Computed values

At the r²SCAN level, Y8IrZn2 (C2/m) shows a lattice constant a of 17.67 Å, a lattice constant b of 5.112 Å, a lattice constant c of 6.720 Å, a density of 5.857 g/cm³, a mean distance to the nearest neighbour of 2.879 Å and a β of the conventional cell of 105.0 °. At the HSE06 level, the (001) SiSn surface (I213, cubic) (H-passivated thin film, t = 3.6 Å) shows an electron affinity of 2.94 eV. According to rev-vdW-DF2, SnSiS2Te2 (P21, monoclinic) has an energy of formation of -0.28 eV/atom. According to BLYP+D3, the neutral selenium vacancy (site 1 of 2) in CsRbLi2Se2 (P4mm, tetragonal) (vs. pure elements, 48 atoms/cell) (remark: doubtful: it includes the strain energy of another functional's geometry) has a defect formation energy of 5.75 eV. At the GGA-PBEsol level, the (010) Hf2Co4Ga3 surface (C2/m, monoclinic) (4.3 Å thick layer) shows a surface energy of 1.72 J/m2. At the LDA level, PtAg3 (I4/mmm, tetragonal) shows a density of states within about 0.4 eV of the Fermi level of 0.298 states/eV per atom. According to r²SCAN, Ca substituting for Sn in L12 Pd3Sn (Pm-3m) (1 in 8) has a lattice constant a of 4.019 Å, a mean distance from the doped site to its 12 nearest neighbours of 2.898 Å and a change in volume per atom of 0.829 %. According to DD-RSH-CAM, neutral interstitial aluminum in Y4Al4O11 (Pm, monoclinic) (supercell size: 38 atoms) has a calculated gap between filled and empty levels of 1.719 eV, a net spin moment of the cell of 1 μB and a largest spin moment on one atom of 0.072 μB. According to HSE06, nickel-site cobalt in TiNiSb (F-43m, cubic) (1 out of 8) (remark: doubtful: it includes the strain energy of another functional's geometry) has a substitution energy of 0.00 eV. According to GGA-PBEsol, Ba3Cu4Sb4 (C2/m, monoclinic) has an energy of formation of -0.59 eV/atom. According to r2SCAN+rVV10, Pb2Sn6Se5S3 (Cm, monoclinic) has a volume of 26.4 Å³/atom. According to LDA, a nanosheet of GeBi2S4 (R-3m, rhombohedral) (number of layers: 1) has an electron affinity of 5.58 eV.